Calculated properties

formula & symmetry & system & functional & result \\
\hline
GdTaO3 & Amm2 & - & r2SCAN meta-GGA & shear modulus 68 GPa; Young's modulus 181 GPa \\
Cs$_2$SrSiS$_4$ & P2$_1$/c, no. 14 & - & r2SCAN meta-GGA & net moment 0.00 μB/atom \\
Sc2NS & P63/mmc & spin-orbit: if heavy & r2SCAN meta-GGA & resistivity at 300 K of a square wire 8 nm wide in r2SCAN, with any correction for spin-orbit coupling 27.5 μΩ cm \\
hafnium carbide Hf$_3$C & Immm, no. 71 & - & rev-vdW-DF2 & density 12.60 g/cm³; energy above competing phases 108 meV/atom; states at Fermi level 0.85 per eV per atom \\